First-principles data

loss of one Cl from adsorbed Mo((CH3)3CN)2Cl2 to give adsorbed Mo((CH3)3CN)2Cl and an adsorbed Cl atom on Mo(110) carrying 24.0 B per nm², cell cross-section 1.75 nm^2; r2SCAN+rVV10//rev-vdW-DF2 (remark: the same calculation in rev-vdW-DF2 missed its lab check on clean surfaces' barriers; the barrier may be far too high, as the path may not begin at the reactant's lowest pose; the search may have missed a lower arrangement of the layer; no saddle was found on the path; the clean surface's value is doubtful); ΔE_max of the proposed path (covered − clean surface, gas-phase reference): 3.55 eV